Computed values

InHCl2 (space group R-3m) by HSE06 → calculated band gap 3.70 eV
Ga5P2Sb3 (space group Imm2) by r²SCAN+D4 → volume 24.7 Å³ per atom